r2SCAN molecular dynamics gives the recoil ejection of SiF from the surface of (0001) surface of α-quartz SiO$_{2}$, originally bare and siloxane-terminated, then dosed with 0.7 HF per nm² (SiF with 3 Si-O bonds to the surface given 23.94 eV of translational energy straight out along the normal, its Si starting 1.52 Å under the highest atom, single run in a 1.44 nm² cell at 0 K) a force pulling the SiF back (at 58.77 fs) of 1.14 eV/Å, a force pulling the SiF back (at 71.03 fs) of 0.63 eV/Å and a force pulling the SiF back (at 84.41 fs) of 0.29 eV/Å.